Computed values

atomic O adsorbate on the W(100) slab, O areal density 1.2 nm⁻², minimum-energy site
functional: rev-vdW-DF2
remark: this method missed its lab check on pure metals
adsorption energy (O taken from gaseous H2O minus H2, negative if exothermic): -1.80 eV